crystal & case & functional & remark & F binding energy (positive if bound) relative to interstitial F 8.6 Å into Si0.25Ge0.75, Fermi level at the Si0.25Ge0.75 VBM [eV] & E_b (positive = bound) vs. F_i at 8.6 Å depth in Si0.25Ge0.75, E_F = (E_V + E_C)/2 of Si0.25Ge0.75 [eV] & fluorine binding energy (> 0 if bound) relative to the interstitial 8.6 Å within Si0.25Ge0.75, E_F at the CBM of Si0.25Ge0.75 [eV] \\
\hline
a Ge dangling bond (backed by two Ge and one Si) with added F near the interface of SiO2 on relaxed Si0.25Ge0.75(001) & 0.5 Å into the Si0.25Ge0.75 from interface 2 & HSE & one site in one model; the site was built around H, so may be tight; a lower structure may be missing; not checked against measurements & 2.31 & 1.72 & 0.89 \\